r²SCAN+rVV10 run on Al2GeTe2 (P-3m1) finished: magnetic moment per atom = 0.00 μB/atom
DFT-HSE06 run on PbO (lead(II) oxide) (Pbcm, orthorhombic) finished: calculated VBM–CBM gap = 3.20 eV [expt.: band gap 2.8 eV (massicot (β), approximate value)]
DFT-r2SCAN run on Ru2NbTi (Fm-3m, cubic) finished: crystal density = 9.42 g cm⁻³, cohesion energy = 6.46 eV/atom, density of states at the Fermi level = 0.838 per eV per atom
r²SCAN+rVV10 run on Tl2Hf8C7 (R-3m, rhombohedral) finished: atomic volume = 14.4 A^3/atom
r²SCAN+rVV10 run on Zr4RbCl5 (P2_1/m, monoclinic) finished: atomic volume = 25.0 A^3/atom
DFT-r2SCAN run on SnIn5Cu2Ni (P4/mbm, tetragonal) (remark: −1.88 eV and −1.63 eV on other faces) finished: adsorption energy of HCOO calculated with the r²SCAN functional = -1.55 eV
DFT-r2SCAN run on AlTcSi (I4mm, tetragonal) finished: atomic volume = 13.3 A^3/atom
HSEsol run on BeBaO2 (Cmce, orthorhombic) finished: atomic volume = 12.6 A^3/atom